First-principles data

r2SCAN run on gamma′-Fe3PdN finished: maximum local magnetic moment = 2.70 μB, spontaneous magnetization = 1.80 T, abs((N_↑ − N_↓)/(N_↑ + N_↓)) at EF = 80 %, energetic preference for ferromagnetism over the lowest-lying alternative ordering = 115 meV per magnetic atom
r2SCAN+U run on rhombohedral MgMnF6 (space group R-3, rhombohedral) finished: ΔHf = -3.05 eV per atom
r2SCAN+rVV10 run on hexagonal ordered Sr0.5Ca0.5P (space group P-62m, hexagonal) finished: mass per unit volume = 3.03 g/cm³, decomposition energy (negative if stable) = -4 meV atom⁻¹, cohesive energy = 4.09 eV per atom
PBEsol+DMFT at 600 K with a fixed double counting, paramagnetic run on cubic Sr3Ni4Zn4 (space group I-43m, cubic) finished: paramagnetic DMFT band gap = 0.0 eV, DMFT mass enhancement = 1.20, DMFT electronic specific heat coefficient per formula unit = 26.5 mJ/(mol K²), largest equal-time local moment along one axis in DMFT = 0.91 μB, DMFT long-time local moment along one axis in the paramagnetic state, maximum over sites = 0.10 μB